Compound	Space group	Theory	Result
orthorhombic Eu2Se5Y2	Cmcm, No. 63	r2SCAN meta-GGA	E_form -2.25 eV per atom
monoclinic FeO4Ru	P21/c, No. 14	r2SCAN meta-GGA	shear modulus 94 GPa; Young's modulus of elasticity 242 GPa
orthorhombic CaO3Si	Imma, No. 74	r2SCAN meta-GGA	calculated band-gap energy 5.02 eV
orthorhombic MoN4Ti2	Pnma, No. 62	r2SCAN meta-GGA	ρ 5.58 g/cm^3; atomization energy per atom 6.21 eV per atom; D(EF) 0.04 per eV per atom